DFT results

| compound | symmetry | case | method | remark | result | observed |
|---|---|---|---|---|---|---|
| CdKP | No. 129 | temperature: 300 | Boltzmann equation in PET-MAD, on a structure that the potential relaxed and DFT didn't | - | fractional contribution of the wave-like channel to κph at T = 300 K from the BTE using a machine-learning potential (MLP) 2.92 %; Γ_4ph/Γ_total of heat-carrying modes (300 K, BTE, ML potential) 10.3 %; thermal-conductivity-weighted median phonon mean free path at 300 K from the BTE with a machine-learning interatomic potential 18.7 nm; κL along a at 300 K (MLIP, BTE) 3.06 W/(m K); lattice thermal conductivity along the b axis at 300 K from the Boltzmann transport equation with a machine-learning potential 3.06 W/(m K); lattice contribution to the c-axis thermal conductivity at 300 K from Boltzmann transport theory with a machine learning potential (MLP) 1.53 W/(m K) | - |
| CsInSb4 | No. 5 | temperature: 600, bands: hse06, carriers: electrons, doping: 19 | r²SCAN's bands fitted to HSE06's (with spin-orbit coupling) | - | E_CBM − E_VBM of the bands used (HSE06+SOC) 1.43 eV | - |
| 2H-LiSe2Ta | - | - | HSE | - | calculated smallest valence-to-conduction band separation at the same k-point 1.93 eV; ρ 8.03 g/cm³; decomposition energy ΔEd (compound minus competing phases) 47 meV per atom | - |
| In2Pb3S6 | No. 12 | - | r²SCAN | without LO-TO splitting | maximum zone-center phonon frequency (no LO-TO splitting) 282 cm^-1 | - |
| BiO5YZr | No. 160 | - | r²SCAN+rVV10 | - | formation energy per atom -2.98 eV per atom | - |
| Co3Ge2Sn | No. 191 | - | r²SCAN | - | elastic shear modulus 101 GPa; elastic modulus (E) 252 GPa | - |
| Cu2(NH3)4SO4 | I-42d | - | r²SCAN+U | - | ρ 2.17 g/cm³; decomposition energy ΔEd (compound minus competing phases) 37 meV per atom | - |
| CuNa2O4Ti | No. 2 | - | r²SCANh | the magnetic order is undecided | largest atomic magnetic moment 0.71 μ_B; net magnetization 0.00 T; ferromagnetic stabilization energy relative to the lowest competing magnetic order 0.0 meV per magnetic atom | - |
| CdZnSb2 | P212121 | temperature: 600, bands: hse06, carriers: electrons, doping: 19 | strained cells' stresses (r²SCAN+rVV10) | - | P-wave modulus (AMSET input) 87 GPa | - |
| In3As2P | P3m1 | - | r²SCAN with spin-orbit coupling | - | coefficient of the k-linear term in the conduction-band-edge spin splitting calculated with r2SCAN 0.01 eV Å; Rashba contribution to the spin texture at the conduction band edge (r2SCAN) 0.00 %; valley splitting at the valence band maximum (r2SCAN) 0.000 meV | - |
| Os3Sc2Si | No. 194 | (10-12) slab | r²SCAN | - | surface energy per unit area 2.08 J m⁻² | - |
| CuP3Si2 | No. 36 | - | HSEsol | - | calculated energy band gap 1.38 eV | - |
| Er5Si3 | P63/mcm | - | r²SCAN+rVV10 | - | ρ 8.22 g/cm³; N(EF) 0.47 per eV per atom | density 8.267 g/cm³ (X-ray) |
| GeLu3S2 | No. 15 | - | r²SCAN | - | elastic shear modulus 64 GPa; elastic modulus (E) 155 GPa | - |
| HgSn6 | No. 63 | temperature: 300 | r²SCAN+rVV10 | - | lattice thermal conductivity along the c axis at 300 K (BTE, r2SCAN) 0.82 W/(m K) | - |
| N2SrTi | No. 129 | - | r²SCAN | - | ρ 4.68 g/cm³; decomposition energy ΔEd (compound minus competing phases) -134 meV per atom; cohesion energy 5.62 eV per atom | - |
| V2Ru4ZnSn | P4/mmm | - | HSE | - | formation energy per atom -0.47 eV per atom | - |
| O3-NaO2Sc | - | temperature: 300 | Boltzmann equation in the hybrid HSE06 | - | orientation-averaged phonon thermal conductivity at 300 K calculated with the HSE06 hybrid functional 12.2 W/(m K); lattice contribution to the thermal conductivity at 300 K, minimized over direction (Boltzmann equation, HSE06 hybrid functional) 6.58 W/(m K); κL,max/κL,min at 300 K (HSE06, BTE) 2.29; mean relative phonon linewidth at 300 K (BTE, HSE06) 1.71 %; relative coherence contribution to the lattice thermal conductivity at 300 K (BTE, HSE06) 1.86 % | - |
| MoO3 | R3 | temperature: 900, bands: hse06, carriers: electrons, doping: 19 | perturbation theory (r²SCAN) | - | ε∞ (AMSET input) 5.2 | - |
| AgAuSe3Si | No. 9 | - | HSE | - | calculated energy band gap 1.87 eV | - |
| AlBLiNaTe4 | No. 82 | - | B3LYP | without LO-TO splitting | maximum zone-center phonon frequency (no LO-TO splitting) 494 cm^-1 | - |
| BiInSn | No. 194 | - | r²SCAN+rVV10 | - | elastic shear modulus 8 GPa; elastic modulus (E) 23 GPa | - |
| Ge4HfS6 | No. 2 | - | r²SCAN+rVV10 | - | bulk modulus B 21 GPa | - |
| TlBiZr2Se6 | R-3 | - | r²SCAN, without spin-orbit coupling, over all directions | - | electron effective mass m* 2.30 m₀ | - |